DFT results

When monoclinic Y₄Ta₂Ga₃C₃ in C2/c, No. 15 is calculated with r2SCAN, the atomic volume is 18.0 Å³ per atom. We ran r2SCAN on tetragonal NpPt₅Si in P4/mmm, No. 123 and found that its number of electrons in occupied 3p states per Si atom is 2.8 and its occupied Si 3p band center relative to the Fermi level is -5.50 eV.